compound & space group & measured & functional & calculated band gap [eV] \\
\hline
Bi2Mn4O17 & P-1 & - & hybrid DFT (HSE06) & 2.21 \\
orthorhombic Mg$_3$ZnO$_4$ & No. 65 & - & hybrid DFT (HSE06) & 5.29 \\
orthorhombic SrSn$_2$Se$_5$ & No. 55 & - & hybrid DFT (HSE06) & 0.82 \\
monoclinic TlGaO$_3$ & No. 12 & - & hybrid DFT (HSE06) & 1.78 \\
monoclinic LiTl$_{11}$Pa$_4$F$_{32}$ & No. 6 & - & PBE0 & 5.36 \\
Al7O10 & C2/m & - & hybrid DFT (HSE06) & 3.14 \\
triclinic Rb$_{27}$Li$_5$Si$_{32}$ & No. 1 & - & hybrid DFT (HSE06) & 2.06 \\
monoclinic Rb$_2$GdScO$_4$ & No. 7 & - & DFT (r2SCAN) & 3.49 \\
orthorhombic Sr$_{23}$AgZr$_4$O$_{32}$ & No. 65 & - & PBE0 & 1.57 \\
monoclinic KTaMoO$_6$ & No. 9 & - & DFT (r2SCAN) & 3.02 \\
monoclinic Sb$_2$Se$_3$ & No. 14 & Sb2Se3 (orthorhombic, Pnma): band gap = 1.2 eV (0 K, approximate) & HSE06+D3 & 1.10 \\
orthorhombic K$_3$HgInS$_4$ & No. 19 & - & hybrid DFT (HSE06) & 2.84 \\
tetragonal Ca$_2$BiBr & No. 141 & - & hybrid DFT (HSE06) & 1.63 \\
(NH4)2Cd(NH3)2(C2O4)Cl2 & P2/c & - & r2SCAN+rVV10 & 3.65 \\
Ta6Au5C4 & P63/mmc & - & DFT (r2SCAN) & 0.00 \\
tetragonal Ag$_2$MgSiS$_4$ & No. 82 & - & hybrid DFT (HSE06) & 2.94 \\
triclinic Mg$_2$WMo$_5$S$_8$ & No. 1 & - & hybrid DFT (HSE06) & 1.89 \\
triclinic Ca$_{15}$Sn$_{16}$TeO$_{48}$ & No. 1 & - & B3LYP & 2.57 \\
hexagonal Ta$_4$Sn$_2$GeC$_2$ & No. 187 & - & DFT (r2SCAN) & 0.00 \\
rhombohedral Sc$_2$GeAs & No. 166 & - & DFT (r2SCAN) & 0.00 \\
monoclinic LaTaO$_4$ & No. 14 & - & r2SCANh & 4.87 \\
calcite-type GaBO$_3$ & - & - & DD-r2SCANH with spin-orbit coupling & 7.86 \\
orthorhombic Sr$_2$Sn & No. 62 & - & hybrid DFT (HSE06) & 0.54 \\
triclinic Sc$_{23}$Ga$_7$Sn$_2$O$_{48}$ & No. 1 & - & hybrid DFT (HSE06) & 2.85 \\